Compound  Case  Method  Remark  Result
free pair of neutral neon and chlorine atoms  lowest electronic state found, spin-unrestricted  scalar-relativistic r2SCAN  -  net number of unpaired spins (0.5 Å apart) 1; net number of unpaired spins (0.6 Å apart) 1; net number of unpaired spins (0.7 Å apart) 1; net number of unpaired spins (0.8 Å apart) 1; net number of unpaired spins (0.9 Å apart) 1; net number of unpaired spins (1 Å apart) 1
gas-phase dissociative ionization e⁻ + Fe(CO)4(CNMe) → Fe(CO)3(CNMe)⁺ + CO + 2 e⁻  CNMe: methyl isocyanide  ωB97M-V//ωB97X-D3(BJ)  far from the other functionals; the double hybrid and the other functionals disagree; a ground state's spin is unsure  thermochemical threshold energy at 0 K 7.45 eV